| crystal | symmetry | case | theory | remark | result |
|---|---|---|---|---|---|
| BiK2Sn | Pbcm | at the r2SCAN equilibrium geometry, lattice constants ordered c < a < b | r2SCAN + Boltzmann transport with a constant mean free path | this method missed its lab check; without dispersion, so weakly bound layers or chains may lie too far apart; so anisotropic that a polycrystal's value can lie far from the mean; numerically unsure, as it hardly conducts in one direction | apparent carrier density from the size of the mean Hall coefficient at 295 K 0.0337 ×10²² cm⁻³ |
| the reaction N2H4* → 2 NH2* on Rh(111) precovered with 4.0 NH per nm² | - | 1.01 nm² cell | rev-vdW-DF2 | this method missed its lab check on clean surfaces' barriers; any barrier to entering the layer is left out | energy of the transition state relative to the gas-phase reactant -0.78 eV |
| copper dialuminide | I4/mcm | unsupported (110) film with a thickness of 1.84 nm, made, 17-layer slab, Al-terminated on both sides, outermost Al–Al interlayer spacing 1.35 Å before relaxation, transport along [001] at 300 K | DFT-r2SCAN | not checked against measurements | ballistic conductance per width 19.5 G₀/nm; ballistic conductance per cross-sectional area 0.822 ×10¹⁵ S/m²; ratio to the bulk's ballistic conductance per area 0.737; ratio to the bulk's conductivity (at the same constant relaxation time) 0.565 |
| amorphous Si3N4 with 4.3 NH2 and 4.3 NH per nm² | - | reaction Mo(CO)6 → MoC6O6(NH2)* (in which the surface's Si-N bond parts, with what it took from the surface in brackets) at a full inhibitor layer of benzenethiol (bound by PhSH + NH2* → C6H5S* + NH3; 3.4 per nm²), less one molecule per cell,, 1.16 nm² cell, gas at 10 Pa | transition-state theory on HSE06-D3(BJ)//r2SCAN+rVV10 | not checked against measurements; its edge-sharing tetrahedra may be unusually reactive; one patch of a glass that a learned potential made; the slab has a lower form; with estimated vibrations | log10 of the rate constant of the reaction from the adsorbed state in s⁻¹ (250 °C) -3.1 |
| vacancy-compensated Sm-doped Pca2₁ Hf0.5Zr0.5O2, Sm on 6.25% of cation sites and vacancies on 1.56% of O sites | - | zero stress, single Hf15Zr15Sm2O63 SQS, homogeneous polarization switching via Pbcm, O ions crossing the cation planes | DFT (LDA) | the same calculation in r2SCAN+rVV10 missed its lab check; real films switch at far lower fields | intrinsic coercive field from the path's steepest slope (forward) 17.6 MV/cm; intrinsic coercive field from the path's steepest slope (backward) 16.9 MV/cm |
| amorphous Ga-Zn-O with Ga:Zn = 1:2 | - | O atom (neighbours Ga at 1.84 Å (which has 4 O), Zn at 1.94 Å (4 O), Zn at 2.04 Å (4 O); 2.88 Å from the defect) at an O vacancy (charge +1; the missing O was bonded to 1 Ga and 2 Zn; nearest metals Ga at 1.7 Å, Zn at 2.0 Å, Zn at 2.3 Å, Ga at 3.2 Å and Ga at 3.5 Å) | HSE06 on r2SCAN geometries | a learned potential made the glass; this form is never the stable one in HSE06 | net s spin on the atom (in its PAW sphere) 0.008 electrons; net p spin on the atom (in its PAW sphere) 0.043 electrons |
| bond scission in a free Al(NCO)3 molecule to form Al(NCO)2 and NCO | - | - | r2SCAN-D4//ωB97X-D3(BJ) | not checked against measurements | bond dissociation energy at 0 K 5.11 eV |
| indium(III) nitride | - | iron dopant on an indium site | DFT-r2SCAN | - | distance from the Fe atom to its nearest neighbour, N (charge 0) 1.97 Å; displacement of the Fe atom from the lattice site (charge 0) 0.01 Å |
| N diffusion toward the bulk at the Ir(111) surface | - | most weakly bound atom of a 5.2 atoms/nm² N adlayer (3 per cell), the rest remaining adsorbed, from its most stable subsurface site within 2.15 Å of the surface to its most stable site at a depth of 2.15–4.3 Å | RPBE + harmonic transition-state theory on rescaled rev-vdW-DF2 geometries and vibrations | not checked against measurements | log10 of the rate constant in s⁻¹ (200 °C) -17.2; log10 of the rate constant in s⁻¹ (300 °C) -11.9; log10 of the rate constant in s⁻¹ (400 °C) -8.2 |
| the gas-phase ion-pair formation e⁻ + CF3O → CF3⁺ + O⁻ + e⁻ | - | parent molecule: trifluoromethoxy radical | B2GP-PLYP-D3(BJ)//ωB97X-D3(BJ) | not checked against measurements | thermochemical threshold energy at 0 K 11.75 eV |
| m-zirconium dioxide | - | interstitial carbon atom, charge +1, spin 1/2, about C1 symmetry, nucleus: C with 2 O at 1.40 Å and 2 Zr at 2.34 to 2.39 Å, part of the defect and with the most spin | DFT-HSE06 | this charge is never the stable one | isotropic ¹³C hyperfine coupling a 112 MHz; axial ¹³C hyperfine coupling b (A∥ = a + 2b) 61.4 MHz; net spin on the atom (in its Voronoi cell) 0.569 electrons; net s spin on the atom (in its PAW sphere) 0.025 electrons; net p spin on the atom (in its PAW sphere) 0.306 electrons |
| bixbyite indium(III) oxide | Ia-3 | chlorine dopant on an oxygen site, defect charge +1, carrier-phonon scattering not included | r2SCAN + T-matrix and Boltzmann transport | this method missed its lab check on dopants that give free carriers; the defect's scattering is probably a little low | lattice thermal conductivity at 300 K (1e17 defects/cm³) 13.4 W/(m K); lattice thermal conductivity at 300 K (1e18 defects/cm³) 13.4 W/(m K); lattice thermal conductivity at 300 K (1e19 defects/cm³) 13.2 W/(m K); lattice thermal conductivity at 300 K (1e20 defects/cm³) 12.0 W/(m K); lattice thermal conductivity at 300 K (1e21 defects/cm³) 8.21 W/(m K) |
| lutetium-doped Ga0.75Sc0.25N, rocksalt phase, doping level 8.33% of cation sites | - | fully relaxed, single Ga32Sc12Lu4N48 SQS | r2SCAN+rVV10 | this method missed its lab check | energy relative to the wurtzite phase 380.4 meV per formula unit |
| gas-phase reaction Co(SiH3)(CO)4 → Co(SiH3)(CO)3 + CO | - | - | ωB97M(2)//PBE0-D3(BJ) | this method missed its lab check | bond dissociation enthalpy at 298 K 166.7 kJ/mol |
| gas-phase reaction Ir(iPr-amd)(C2H4)2 → Ir(C2H4)2 + iPr-amd | - | iPr-amd: N,N'-diisopropylacetamidinato | a collision-limit estimate on r2SCAN-D4//PBE0-D3(BJ) | not checked against measurements | log10 of an upper bound on the high-pressure rate constant in s⁻¹ (200 °C) -13.8; log10 of an upper bound on the high-pressure rate constant in s⁻¹ (300 °C) -7.7; log10 of an upper bound on the high-pressure rate constant in s⁻¹ (400 °C) -3.4 |
| an extra Rh atom in amorphous SiO2 | - | charge -1, Fermi level at mid-gap, mean over cells' lowest sites | DFT-r2SCAN | not checked against measurements; a learned potential made the glass | solution energy (against bulk Rh) 5.07 eV; solution energy (against a free Rh atom) -0.34 eV |
| amorphous In-Zn-O with In:Zn = 1:3 | - | O atom (neighbours Zn at 1.97 Å (which has 4 O), Zn at 1.99 Å (4 O), Zn at 2.01 Å (5 O), Zn at 2.02 Å (4 O)), quenched structure 3, no defects, broadening of 1 eV, energy axis shifted so the ZnO peak matches experiment | r2SCAN with half a core hole | not checked against measurements; a learned potential made the glass | peak cross-section of the O K-edge absorption (1st of 4 peaks) 0.90 Mb; peak cross-section of the O K-edge absorption (2nd of 4 peaks) 1.04 Mb; peak cross-section of the O K-edge absorption (3rd of 4 peaks) 0.77 Mb; peak cross-section of the O K-edge absorption (4th of 4 peaks) 0.47 Mb |
| freestanding (001)-oriented Hf0.5Zr0.5O2 thin film 6 cation layers thick, cut from the ferroelectric orthorhombic Pca2_1 phase | - | polar axis c, Hf and Zr in alternate planes, 1×2 cell, with 2 × (OH⁻ added on the positive face and H⁺ added on the negative face), doped with 2 N for O and 1 O vacancy per 53 Å² cell, dopants in the outermost cation layer at the polarization's negative face | r2SCAN+rVV10 | not checked against measurements; includes a lasting rearrangement of the host; sensitive to the arrangement of H | change on doping in the vacuum-level step (polarization's positive face minus polarization's negative face) -1.06 eV |
| GeH2(GeH3)-GeH3 + HO2⁻ reaction (aqueous Ge-Ge oxidation, cluster model of Ge) | - | etchant conc. 1 M, single-step oxidation, 3 added explicit H₂O | LC-ωPBE-D3(BJ)/SMD//B3LYP-D4 | this method missed its lab check; ωB97M-V's barriers for Ge and SiGe are far above those from measured etch rates | Gibbs energy barrier at 25 °C (largest rise from the reactants or any minimum reached first) 148.7 kJ/mol; log10 of the Eyring rate per bond in s⁻¹ (25 °C, 1 mol/L of etchant) -13.3 |
| aqueous cleavage of the Si-H bond of Si(OSiH3)3-H (a cluster model of silicon's native oxide) by OH⁻ with N(CH3)4⁺ | - | extra explicit H2O: 3, etchant: 1 mol/L, preassociated, mechanism: associative | ωB97M-V/SMD//B3LYP-D4 | this method missed its lab check | electronic energy of the product complex relative to the separated reactants -155.0 kJ/mol |
| gallium(III) nitride | - | molybdenum dopant on a gallium site, total spin moment of 0 μB in the +3 charge state and 1 μB in the +2 charge state | r2SCAN + one-dimensional multiphonon theory with HSE06 coupling | other routes probably dominate; the repulsion is overstated; such values missed their lab check badly, and real capture can be far faster | direct multiphonon capture cross-section at 300 K (hole capture at charge +2) 4.1e-22 cm² |
| amorphous phase of In-Ga-Zn-O with 5:1:6 cation stoichiometry | - | O atom (bonded to 1 In and 3 Zn; 3.08 Å from the defect) at an O vacancy holding one H (charge -1; as H on metal; the missing O was bonded to 2 In and 2 Zn; nearest metals Zn at 1.8 Å, In at 2.0 Å, Zn at 2.3 Å, In at 2.7 Å and In at 3.7 Å) | HSE06 on r2SCAN geometries | such values missed their lab check; a learned potential made the glass; it may ionize in a larger cell; metals trap two of the electrons, and in HSE06 such forms are almost never as stable as charge +1 | quadrupole coupling C_Q of ¹⁷O -1.62 MHz |
| short-circuited metal-insulator-metal stack (metal: Mo(110), insulator: wurtzite Al0.67Sc0.33N(0001)) | - | 8 cation planes thick, ordered alloy with zigzag chains of the rarer cation, bcc Mo strained to fit the film, abrupt single-domain model, with 2/3 N added for each outermost cation at its top interface, polarized away from the top interface | TASK on r2SCAN+rVV10 geometries | not checked against measurements; an electrode reconstructed | shift of the top interface's electron barrier from the stoichiometric interface's 0.84 eV |
| Mo adatom at a close-packed step on Mo(110) with Ti at alternate step-edge sites | - | - | RPBE | the same calculation in r2SCAN+rVV10 missed its lab check on barriers; the adatom is metastable, as it's lower once it enters or rearranges the surface; the added element's arrangement is assumed | hopping barrier on the upper terrace 0.672 eV; hopping barrier along the step's foot 0.703 eV; barrier for descending the step by a hop, from its upper edge 2.103 eV; Ehrlich-Schwoebel barrier by a hop (descent saddle less terrace saddle) 1.625 eV; barrier for descending the step by exchange, from its upper edge 0.727 eV; Ehrlich-Schwoebel barrier by exchange (descent saddle less terrace saddle) 0.249 eV |
| H adatom on Ru(0001) precovered with 7.5 H atoms per nm² | - | 1.59 nm² of surface per periodic cell | rev-vdW-DF2 | - | net Bader charge on the adsorbate -0.25 e; work function change on adsorption -0.01 eV; highest harmonic wavenumber of the adsorbate 1130 cm-1 |
| molybdenum triiodide | P6_3/mcm | - | r2SCAN+rVV10//rev-vdW-DF2 | not checked against measurements; has imaginary modes; open d shells are described poorly without a U | formation energy (from solid Mo and I₂ gas) -0.68 eV/atom |
| fourth transition state in the aqueous cleavage of the Si-N bond of Si(NH2)2F-NHSiH3 (a cluster model of silicon nitride) by water (helped by HF) | - | 3 further explicit waters, etchant at 1 mol/L, associative path; at this point: Si-O forms | ωB97M-V/SMD//B3LYP-D4 | - | Si-N Wiberg bond order (bond to the leaving group) 0.74; intrinsic atomic orbital charge on the central Si 1.86 e; intrinsic atomic orbital charge on the leaving N -1.21 e; Si-O Wiberg bond order (forming bond) 0.04 |
| CH3CHCH2 adsorbed on the Al/Co-terminated CoAl(110) surface | - | - | rev-vdW-DF2 | this method missed its lab check on binding energies | harmonic free energy of adsorption at 10 Pa (200 °C) -0.07 eV; harmonic free energy of adsorption at 10 Pa (300 °C) 0.20 eV; harmonic free energy of adsorption at 10 Pa (400 °C) 0.48 eV |
| gas-phase reaction Al(CH3CH(CH2)CH3)2Cp → AlH(CH3CH(CH2)CH3)Cp + CH3C(CH2)CH3 | - | - | transition-state theory on CCSD(T)//PBE0-D3(BJ) with Lindemann falloff | the same calculation in ωB97M-V missed its lab check on main-group rates | log10 of the rate constant in s⁻¹ (300 °C, in 100 Pa of N2) 0.4 |
| gaseous Ga(OAc)3 | - | name: tris(acetato)gallium | binary-encounter-Bethe (BEB) theory on Hartree-Fock orbitals with an ωB97M-V threshold | not checked against measurements | peak total electron-impact ionization cross section 22.9 Å²; electron energy at the peak of the ionization cross section 92 eV |
| gas-phase reaction SnMeCl3 → SnMeCl2 + Cl | - | - | CCSD(T)//PBE0-D3(BJ) | - | bond dissociation enthalpy at 298 K 366.8 kJ/mol |
| (Y, Ta):ZrO2, antipolar orthorhombic Pbca, Y/(all cations) = 6.25%, Ta/(all cations) = 6.25% | - | film constrained in plane to the (001) net of the polar phase, biaxially strained by 0%, own lowest-energy orientation, alloy modeled by one Zr28Y2Ta2O64 SQS | HSE06 on r2SCAN+rVV10 geometries | not checked against measurements | highest filled level relative to the polar Pca21 film's (aligned at the anions) -0.13 eV; lowest empty level relative to the polar Pca21 film's (aligned at the anions) -0.14 eV |